Crystal	Case	Theory	Remark	Number of gauche torsions along the tails, Ng [per cell]	Average number of bonds between adsorbate and surface, Nb [per molecule]	Average O(molecule)–Ga(surface) bond distance [Å]
adsorbate-free GaN(10-10)	ordered monolayer of the phosphonic acid C11H25O4P (R-PO(OH)2 → RPO3H* + H*, R = 11-hydroxyundecyl, H* on a surface anion), packing density 3.04 molecules/nm², 1 per supercell	rev-vdW-DF2	protons moved, so the layer isn't quite the equation's product	0	2	1.85